r2SCAN meta-GGA gives cleavage through a sheet of Nb on Cu sites in the (111) plane of copper (Cu) (Fm-3m) (Nb coverage 4.52 atoms nm⁻² or 1 per 4 primitive 1×1 cells, no net cell charge, cleavage through a 2.06 Å interlayer gap) an unrelaxed separation energy at an opening displacement of 0.25 Å of 0.268 J m⁻², an unrelaxed separation energy at an opening displacement of 0.45 Å of 0.677 J m⁻², an unrelaxed separation energy at an opening displacement of 0.5 Å of 0.786 J m⁻², an unrelaxed separation energy at an opening displacement of 0.65 Å of 1.111 J m⁻², an unrelaxed separation energy at an opening displacement of 0.9 Å of 1.602 J m⁻² and an unrelaxed separation energy at an opening displacement of 1.4 Å of 2.311 J m⁻².